Simulation summary

* hexagonal AgBaAs(11-24) (space group P63/mmc): DFT-r2SCAN surface energy per unit area 0.67 J/m2